intermetallic WMo2Pt in P4/mmm
functional: DFT (PBEsol)
formation energy: -0.08 eV atom⁻¹

niobium molybdenum silicide (NbMoSi) in Ima2
functional: DFT (PBEsol)
formation energy: -0.49 eV atom⁻¹

scandium tantalum niobium oxide (Sc2TaNbO8) in C2
functional: r2SCAN meta-GGA
formation energy: -3.39 eV atom⁻¹

indium gallium phosphide (In3Ga2P5) in Imm2
functional: DFT (PBEsol)
formation energy: -0.27 eV atom⁻¹

cadmium scandium gold silicide (CdScAu2Si2) in P-6m2
functional: HSE06 hybrid DFT
formation energy: -0.44 eV atom⁻¹

Li2Sr2PAs in P-6m2
functional: HSE06 hybrid DFT
formation energy: -1.12 eV atom⁻¹

intermetallic Zr5Hg in P4/mmm
functional: r2SCAN meta-GGA
formation energy: -0.08 eV atom⁻¹

Ba2AgCu in P4/mmm
functional: r2SCAN meta-GGA
formation energy: -0.06 eV atom⁻¹